Within HSE06, Tb(HSeO3)(SeO3)·2H2O [P212121] (remark: 4f levels left out) is found to have a computed minimum vertical gap between the valence and conduction bands of 6.26 eV.
Experimentally, Cu3ScS3 (trigonal, P-3) has a band gap of 1.86 eV (thermal gap from conductivity). Cu3ScS3 [R-3] was studied in HSE06, where its computed minimum vertical gap between the valence and conduction bands equals 2.20 eV and its computed band gap with SOC equals 1.94 eV.
Cr₂Al₄O₉ [P3̄c1, no. 165] was studied in HSE06, where its computed minimum vertical gap between the valence and conduction bands equals 5.43 eV.
VNiRbS₃ [P2₁/m, no. 11] was studied in HSE06, where its computed minimum vertical gap between the valence and conduction bands equals 1.25 eV.
CuAcOS [P4/nmm, no. 129] was studied in r2SCAN, where its computed minimum vertical gap between the valence and conduction bands equals 1.96 eV and its computed band gap with SOC equals 1.96 eV.
Within HSE06, Nb₂YbLi₂O₇ [Imm2, no. 44] is found to have a computed minimum vertical gap between the valence and conduction bands of 0.50 eV.
Within r2SCAN, HgBaP₂O₇ [P1̄, no. 2] is found to have a computed minimum vertical gap between the valence and conduction bands of 2.86 eV and a computed band gap with SOC of 2.77 eV.
PtBa₂Se [P4/mmm, no. 123] was studied in HSE06, where its computed minimum vertical gap between the valence and conduction bands equals 1.60 eV, its computed band gap with SOC equals 1.52 eV and its computed E_g^dir (with SOC) equals 1.52 eV.
Within HSE06, FrGaHP3O10 [C2] is found to have a computed minimum vertical gap between the valence and conduction bands of 6.81 eV, a computed band gap with SOC of 6.75 eV and a computed E_g^dir (with SOC) of 6.80 eV.
Bi₂Au₃K₂Cs [R3̄m, no. 166] was studied in HSE06, where its computed minimum vertical gap between the valence and conduction bands equals 1.39 eV, its computed band gap with SOC equals 0.97 eV and its computed E_g^dir (with SOC) equals 0.97 eV.
Within r2SCAN+U, OsFeRbO₆ [P312, no. 149] is found to have a computed minimum vertical gap between the valence and conduction bands of 0.82 eV and a computed band gap with SOC of 0.72 eV.
VHfCa₂O₆ [P2₁/c, no. 14] was studied in HSE06, where its computed minimum vertical gap between the valence and conduction bands equals 2.59 eV and its computed band gap with SOC equals 2.52 eV.
Ni₂KS₃ [R3̄m, no. 166] was studied in HSE06, where its computed minimum vertical gap between the valence and conduction bands equals 1.50 eV and its computed band gap with SOC equals 1.42 eV.
Within r2SCAN+rVV10, Sn₄AlSe₆ [P1, no. 1] is found to have a computed minimum vertical gap between the valence and conduction bands of 0.64 eV and a computed band gap with SOC of 0.44 eV.
C₉H₁₂F₉OP [R3c, no. 161] was studied in r2SCAN+rVV10, where its computed minimum vertical gap between the valence and conduction bands equals 6.35 eV.
Within HSE06, C₁₀H₅F₃N₄S [P1̄, no. 2] is found to have a computed minimum vertical gap between the valence and conduction bands of 3.27 eV and a computed band gap with SOC of 3.18 eV.